Formula & Space group & Case & Theory & Density of states within about 0.4 eV of the Fermi level [states/eV per atom] \\
\hline
Sn$_{2}$La$_{6}$NO & Fm-3m & Al at the Sn position (Al$_\text{Sn}$), on 1 of 8 sublattice sites & DFT-r2SCAN & 0.705 \\